| Formula | System | Theory | Remark | Adsorption energy penalty vs. the clean surface (positive = weaker binding) [eV] |
|---|---|---|---|---|
| AlCl3 adsorbate on the Al termination of θ-CuAl2(001) with an existing iodine adlayer of 6.8 atoms nm⁻² | surface cell area 1.46 nm² | rev-vdW-DF2 | this method missed its lab check on clean surfaces; the surface itself rearranges; it binds differently on the clean surface | 1.09 |